Calculated properties

According to SCAN, TiNbGa2 (Pmmm) (-2.25% biaxial strain in the (001) plane) has a near-Fermi-level density of states (DOS, window half-width ≈ 0.2 eV) of 0.406 states/eV per atom, a mean Fermi velocity ⟨v_F⟩ of 5.487 10⁵ m/s, a ΔE vs. the undeformed cell of 15.61 meV atom⁻¹ and a mean in-plane normal stress in the tension-positive convention of -7.190 GPa.
According to rev-vdW-DF2, HfWS4 (C2/m) has a near-Fermi-level density of states (DOS, window half-width ≈ 0.2 eV) of 0.500 states/eV per atom.
At the PBE level, SbPbS2 (No. 194) (remark: doubtful) shows a near-Fermi-level density of states (DOS, window half-width ≈ 0.2 eV) of 0.277 states/eV per atom.
According to PBE, Ni6InAs (P4/mmm) (-1.5% biaxial strain in the (001) plane) (remark: doubtful) has a near-Fermi-level density of states (DOS, window half-width ≈ 0.2 eV) of 0.617 states/eV per atom.
According to PBEsol, RuIr4Co3 (No. 3) (+4.5% shear, axes [001] and [010]) has a near-Fermi-level density of states (DOS, window half-width ≈ 0.2 eV) of 1.282 states/eV per atom, a spin polarisation near the Fermi level of 3.46 %, a maximum atom-resolved spin moment of 1.191 Bohr magnetons, a ΔE vs. the undeformed cell of 16.59 meV atom⁻¹ and a shear stress of 9.261 GPa.
At the LDA level, Ni3Ga2Sn2 (No. 8) (uniaxial [100] strain of +2%, laterally clamped) shows a near-Fermi-level density of states (DOS, window half-width ≈ 0.2 eV) of 0.454 states/eV per atom, a ΔE vs. the undeformed cell of 3.279 meV atom⁻¹ and a tension-positive uniaxial stress of 3.554 GPa.
According to LAK, PdPtNi2 (Cmmm) has a near-Fermi-level density of states (DOS, window half-width ≈ 0.2 eV) of 0.942 states/eV per atom, a mean Fermi velocity ⟨v_F⟩ of 3.560 10⁵ m/s, a spin polarisation near the Fermi level of -69.64 % and a maximum atom-resolved spin moment of 0.989 Bohr magnetons.
At the r2SCAN level, CsCl-type LiPd shows a near-Fermi-level density of states (DOS, window half-width ≈ 0.2 eV) of 0.287 states/eV per atom and a mean Fermi velocity ⟨v_F⟩ of 8.609 10⁵ m/s.
At the PBEsol level, RbCu4Te3 (No. 123) (under biaxial strain of +1.5% in the (001) plane) shows a near-Fermi-level density of states (DOS, window half-width ≈ 0.2 eV) of 0.317 states/eV per atom, a ΔE vs. the undeformed cell of 0.750 meV atom⁻¹ and a mean in-plane normal stress in the tension-positive convention of 0.353 GPa.
At the PBEsol level, TlBiS2 (No. 187) shows a near-Fermi-level density of states (DOS, window half-width ≈ 0.2 eV) of 0.267 states/eV per atom and a mean Fermi velocity ⟨v_F⟩ of 3.552 10⁵ m/s.
According to PBE+SOC, fluorite-type SnO2 (No. 225) (remark: doubtful) has a near-Fermi-level density of states (DOS, window half-width ≈ 0.2 eV) of 0.013 states/eV per atom.
At the GFN1-xTB (tight binding) level, GeSi3C4 (No. 6) shows a near-Fermi-level density of states (DOS, window half-width ≈ 0.2 eV) of 0.353 states/eV per atom.
According to LDA, 3R-TaS2 (R3m) has a near-Fermi-level density of states (DOS, window half-width ≈ 0.2 eV) of 0.729 states/eV per atom and a mean Fermi velocity ⟨v_F⟩ of 2.871 10⁵ m/s.
According to PBE, AgCo (No. 187) has a near-Fermi-level density of states (DOS, window half-width ≈ 0.2 eV) of 1.028 states/eV per atom, a mean Fermi velocity ⟨v_F⟩ of 3.308 10⁵ m/s, a spin polarisation near the Fermi level of -70.27 % and a maximum atom-resolved spin moment of 1.758 Bohr magnetons.
At the SCAN level, dyscrasite (Ag3Sb) (No. 25) (under biaxial strain of +1% in the (001) plane) shows a near-Fermi-level density of states (DOS, window half-width ≈ 0.2 eV) of 0.272 states/eV per atom.
According to LDA (VWN), Ag3Cu3Sn2 (No. 25) has a near-Fermi-level density of states (DOS, window half-width ≈ 0.2 eV) of 0.285 states/eV per atom.